Calculated properties

Formula; Space group; Case; Method; Remark; Result
UAs; Pm-3m; -; WC; -; magnetic moment per atom 1.31 Bohr magnetons per atom
orthorhombic Ti₂ZrBa₃O₉; Amm2, orthorhombic; -1% (001) biaxial strain; DFT-PBEsol; -; "a-axis lattice constant 4.022 Å; b lattice parameter 5.650 Å; unit cell dimension c 17.24 Å; volumetric mass density 6.298 g/cm³; mean nearest-neighbour distance 2.132 Å; minimum distance from Ti to its nearest neighbors 1.911 Å"
Zr2Co2Li; Immm; -2% uniaxial strain along [010]; MS2; -; mean atomic volume 15.2 Å³/atom
tetragonal Ag₈Ni; I4/mmm, tetragonal; +6.75% [001]/[100] shear strain; SG4; -; electronic DOS in a window of about ±0.2 eV centered on the Fermi energy 0.351 states/eV per atom
triclinic C₆H₁₁NSe₅; P1, triclinic; P = 6 GPa; rVV10; -; harmonic mean of the directional hole effective masses 1.516 m0
C5H10N2Se2; C2/c; on the lattice of C5H10N2S2; HSE06+D3; -; "mean nearest-neighbour distance 1.219 Å; average distance from the Se site to its 2 nearest neighbors 1.996 Å"
BaNiCl6; R-3m; at 4 GPa; DFT-r2SCAN; doubtful: two programs disagree under PBEsol; 589 nm reflectivity 27.21 %
tetragonal OsRb₃S₄; I4/mmm, tetragonal; -; DFT-r2SCAN; -; calculated bandgap 0.00 eV
tetragonal AgScSi₂; P4/nmm, tetragonal; -; PET-OMat-S (machine-learned potential); -; "elastic tensor component C11 145.4 GPa; elastic tensor component C12 89.51 GPa; elastic tensor component C13 53.83 GPa; elastic tensor component C33 129.8 GPa; elastic tensor component C44 -2.50 GPa"
tetragonal WMo₂Ge₂; P4/mbm, tetragonal; -; PET-OMat-S (machine-learned potential); without LO-TO splitting; highest Γ-point phonon frequency 292 1/cm
La3Mg4Sc; P4/mmm; -; DFT-PBEsol; -; electronic DOS in a window of about ±0.2 eV centered on the Fermi energy 1.041 states/eV per atom
Fe4CoGa5; P4/mmm; -1% biaxial strain in the (001) plane; DFT-PBEsol; -; "electronic DOS in a window of about ±0.2 eV centered on the Fermi energy 0.974 states/eV per atom; spin polarization near the Fermi level -67.67 %; largest atomic spin magnetic moment 0.717 μB; E(ε) − E(0) 2.015 meV atom⁻¹; average in-plane normal stress (+ tensile, − compressive) -2.472 GPa"